Computed values

With DFT (r2SCAN), we obtain for Mg3Au4Zn7 [C2/m] a mean Bader basin volume (Mg) of 6.1 Å³, a mean Bader basin volume (Au) of 26.6 Å³ and a mean Bader basin volume (Zn) of 14.9 Å³.